Calculated properties

MACE-MPA-0 (machine-learned potential) gives YSc2GaN4 (R-3m) (remark: without LO-TO splitting) a top zone-centre optical mode of 590 cm⁻¹. DFT-PBE gives Zr2N2O (I4/mmm) (remark: without LO-TO splitting) a top zone-centre optical mode of 729 cm⁻¹. SevenNet-l3i5+D3(BJ) (machine-learned potential) gives rhombohedral Al3LuO6 (R-3, rhombohedral) (remark: without LO-TO splitting) a top zone-centre optical mode of 782 cm⁻¹. PET-OMat-S (machine-learned potential) predicts that AlNbC2 (P63mc) (remark: without LO-TO splitting) has a top zone-centre optical mode of 779 cm⁻¹. DFT-PBEsol predicts that orthorhombic ordered Hf0.75Zr0.25 (Pmm2, orthorhombic) (remark: without LO-TO splitting) has a top zone-centre optical mode of 166 cm⁻¹. PET-OMat-S (machine-learned potential) predicts that tetragonal CoPt2Fe (P4/mmm, tetragonal) (remark: without LO-TO splitting) has a top zone-centre optical mode of 251 cm⁻¹. PET-OMat-S (machine-learned potential) predicts that TaW (Cmmm) (+1.2% biaxial strain in the (001) plane) (remark: without LO-TO splitting) has a top zone-centre optical mode of 182 cm⁻¹. SevenNet-l3i5 (machine-learned potential) predicts that trigonal InAuNi (P3m1, trigonal) (remark: without LO-TO splitting) has a top zone-centre optical mode of 236 cm⁻¹.